r²SCAN+rVV10 gives CaY2O4 in No. 227 (remark: with most of the surface rearranged) an elongation of the Wulff shape of 1, a flatness of the equilibrium crystal habit of 1, a Wulff area ratio A_{hkl}/A_total for the dominant form of 69 %, a Wulff-shape surface energy Σγ_hkl A_hkl/ΣA_hkl of 1.314 J/m2, an E_form (5 nm NP) of -3.498 eV per atom and a particle sphericity from the Wulff construction of 0.89.

r²SCAN+rVV10 predicts that Er2Mg3Ru in No. 123 has an elongation of the Wulff shape of 1, a flatness of the equilibrium crystal habit of 1.323, a Wulff area ratio A_{hkl}/A_total for the dominant form of 33 %, a Wulff-shape surface energy Σγ_hkl A_hkl/ΣA_hkl of 1.23 J/m2, an E_form (5 nm NP) of -0.037 eV per atom and a particle sphericity from the Wulff construction of 0.94.